Computed values

| compound | space group | system | theory | theoretical band gap [eV] |
|---|---|---|---|---|
| (1 0 0)-oriented monoclinic Si$_2$CGe surface | No. 5 | 17.2 Å slab | HSE06 hybrid DFT | 0.84 |